G0W0@ωB97X-D3(BJ)//ωB97X-D3(BJ) predicts that gaseous CCl2Br2 (name: dibromodichloromethane) has an E$_B$ of occupied level 1 (numbered from the HOMO, degenerate levels grouped) of 10.7 eV, an E$_B$ of occupied level 2 (numbered from the HOMO, degenerate levels grouped) of 11.0 eV, an E$_B$ of occupied level 3 (numbered from the HOMO, degenerate levels grouped) of 11.7 eV, an E$_B$ of occupied level 4 (numbered from the HOMO, degenerate levels grouped) of 11.9 eV, an E$_B$ of occupied level 5 (numbered from the HOMO, degenerate levels grouped) of 12.2 eV and an E$_B$ of occupied level 6 (numbered from the HOMO, degenerate levels grouped) of 13.0 eV.
G0W0@ωB97X-D3(BJ)//ωB97X-D3(BJ) gives gaseous BCl2(PH3) (name: dichloro(phosphine)boron) (remark: not checked against measurements) an E$_B$ of occupied level 1 (numbered from the HOMO, degenerate levels grouped) of 6.7 eV, an E$_B$ of occupied level 2 (numbered from the HOMO, degenerate levels grouped) of 11.3 eV, an E$_B$ of occupied level 3 (numbered from the HOMO, degenerate levels grouped) of 11.6 eV, an E$_B$ of occupied level 4 (numbered from the HOMO, degenerate levels grouped) of 12.3 eV, an E$_B$ of occupied level 5 (numbered from the HOMO, degenerate levels grouped) of 12.8 eV and an E$_B$ of occupied level 6 (numbered from the HOMO, degenerate levels grouped) of 13.8 eV.
G0W0@ωB97X-D3(BJ)//ωB97X-D3(BJ) gives gaseous Rh(C5Me5)(C2H4) (name: (ethylene)(pentamethylcyclopentadienyl)rhodium) (remark: not checked against measurements) an E$_B$ of occupied level 1 (numbered from the HOMO, degenerate levels grouped) of 6.3 eV, an E$_B$ of occupied level 2 (numbered from the HOMO, degenerate levels grouped) of 7.4 eV, an E$_B$ of occupied level 3 (numbered from the HOMO, degenerate levels grouped) of 7.8 eV, an E$_B$ of occupied level 4 (numbered from the HOMO, degenerate levels grouped) of 8.1 eV, an E$_B$ of occupied level 5 (numbered from the HOMO, degenerate levels grouped) of 8.6 eV and an E$_B$ of occupied level 6 (numbered from the HOMO, degenerate levels grouped) of 9.4 eV.